Simulation summary

[HSE06 hybrid DFT] Hf-site Al near the a-HfO₂/a-SiO₂ interface, a-HfO₂ side, 0.2 Å from interface 2, site with 7 O nearest neighbors (remark: one site in one model; shallow levels aren't counted): stable charge with the Fermi level at the VBM of amorphous HfO2 = 0.00 e, stable charge with the Fermi level at the CBM of amorphous HfO2 = -1 e
[HSE06 hybrid DFT] oxygen vacancy near the a-HfO₂/a-Al₂O₃ interface, a-Al₂O₃ side, 5.0 Å from interface 1, site with 3 Al nearest neighbors (remark: one site in one model; shallow levels aren't counted; includes a wider rearrangement of the stack; a lower state of another sort isn't counted; a lower structure may be missing): stable charge with the Fermi level at the VBM of amorphous HfO2 = 2 e, stable charge with the Fermi level at the CBM of amorphous HfO2 = 0.00 e